crystal; symmetry; method; result
mercury(I) tungstate; C2/c, #15; r2SCAN; "mean Bader charge (Hg) 0.65 e; mean Bader charge (W) 3.05 e; mean Bader charge (O) -1.09 e"
Cm(IO₃)₃; P2₁/c, #14; r2SCAN; "mean Bader charge (Cm) 2.30 e; mean Bader charge (I) 2.70 e; mean Bader charge (O) -1.16 e"
Ac₂H₅; I4₁/amd, #141; r2SCAN; "mean Bader charge (Ac) 1.85 e; mean Bader charge (H) -0.74 e"
Cs5H3I2; C2/m; r2SCAN+rVV10; "mean Bader charge (Cs) 0.78 e; mean Bader charge (H) -0.77 e; mean Bader charge (I) -0.81 e"
ordered Hf₀.₈₇₅Zr₀.₁₂₅O₂; P-1, #2; r2SCAN; "mean Bader charge (Hf) 2.73 e; mean Bader charge (Zr) 2.69 e; mean Bader charge (O) -1.36 e"
NiIr4; I4/m; r2SCAN; "mean Bader charge (Ni) 0.37 e; mean Bader charge (Ir) -0.09 e"
Ac₂MgSnS₆; P2₁/c, #14; r2SCAN; "mean Bader charge (Mg) 1.70 e; mean Bader charge (Ac) 2.13 e; mean Bader charge (Sn) 1.72 e; mean Bader charge (S) -1.28 e"
SrCoNpO₅; C2/c, #15; r2SCAN+U; "mean Bader charge (Sr) 1.67 e; mean Bader charge (Co) 1.38 e; mean Bader charge (Np) 2.83 e; mean Bader charge (O) -1.18 e"
Y2V2Ge2C; I4/mmm; r2SCAN; "mean Bader charge (Y) 1.60 e; mean Bader charge (V) 1.12 e; mean Bader charge (Ge) -1.77 e; mean Bader charge (C) -1.90 e"
La₃Mg₄Ga₄; Immm, #71; r2SCAN; "mean Bader charge (La) 1.29 e; mean Bader charge (Mg) 1.37 e; mean Bader charge (Ga) -2.34 e"
Li3GaAl2O6; C2/m; r2SCAN; "mean Bader charge (Li) 0.90 e; mean Bader charge (Ga) 1.96 e; mean Bader charge (Al) 2.58 e; mean Bader charge (O) -1.64 e"
ordered Hf₄.₅Ti₀.₅In; P4/mmm, #123; r2SCAN; "mean Bader charge (Hf) 0.22 e; mean Bader charge (Ti) 0.66 e; mean Bader charge (In) -1.32 e"